Simulation summary

clean Si(001)-2×1 with +3.0% in-plane biaxial strain, neutral Ge atom on Si's site, slab model with a 2.51 nm² lateral cell | r2SCAN+rVV10 | average Ge–host bond length for Ge in the sixth atomic layer 2.42 angstrom | mean length of the Ge atom's bonds to the host (in the ninth atomic layer) 2.42 Å